According to DFT-LDA, NaTl-type LiCd has a mean atomic volume of 16.9 Å^3/atom.
At the Vashishta (force field) level, 14H-SiC (space group P3m1) (-1.5% biaxial strain in the (10-10) plane) shows an energy relative to the unstrained structure of 6.457 meV/atom and an average in-plane normal stress (+ tensile, − compressive) of -6.786 GPa.
According to SevenNet-l3i5 (machine-learned potential), Ga4PAsSb2 (space group Pm) has a bulk modulus B0 of 51 GPa.
At the rSCAN level, TiSiC2 (space group R3m, no. 160) shows a formation energy of -0.22 eV per atom.
According to GGA-PBEsol, HgZnSSe (space group R3m) has a formation energy of -0.43 eV per atom.
Experimentally, FeF2 (amorphous) has a saturation moment per atom of 1.3 μB (film, approximate; saturated at high field, below 21 K, magnetization). According to PBE+D2, rutile FeF2 (space group P42/mnm) (+2% biaxial strain in the (001) plane, other dimensions held) has a magnetic moment of 0.00 μB per atom.
According to r2SCAN meta-GGA, PbCdTe2 (space group I4/mcm, no. 140) (at 3 GPa) has a dilatation ΔV/V of -6.098 %.
According to GGA-PBEsol, ScGaY2N4 (space group P-42m, no. 111) has a lowest zone-centre optic mode frequency (negative when imaginary) of 123.2 1/cm.
At the GGA-PBE level, Cu3PAs (space group Pmm2, no. 25) shows a bulk modulus B0 of 84 GPa.
According to r2SCAN meta-GGA, PtPdNi2Ge4 (space group Pm, no. 6) (+2% biaxial strain in the (001) plane) has a calculated band gap of 0.00 eV.
At the PBE+U level, CaTlNiO4 (space group P2_12_12_1, no. 19) shows a mean atomic volume of 14.5 Å^3/atom.
According to PW91, VCr2AlO6 (space group R3, no. 146) (-1% biaxial strain in the (0001) plane) (remark: not the ground state) has a maximum local spin moment of 2.884 Bohr magnetons.